Calculated properties

amorphous InGaZnO4, Ga atom (neighbours O at 1.89, 1.97, 1.98 and 2.04 Å; H at 1.57 Å; nearest metal Zn at 2.67 Å; 1.57 Å from the defect) at interstitial H (charge -1; as H on metal; nearest metals Ga at 1.6 Å, In at 2.5 Å, In at 2.8 Å, In at 3.1 Å and Ga at 3.2 Å)
functional: LAK on r2SCAN geometries
remark: such values missed their lab check; a learned potential made the glass; usually not the lowest form at this charge
NQCC C_Q for Ga-71: -27.9 MHz
quadrupolar asymmetry parameter η_Q: 0.55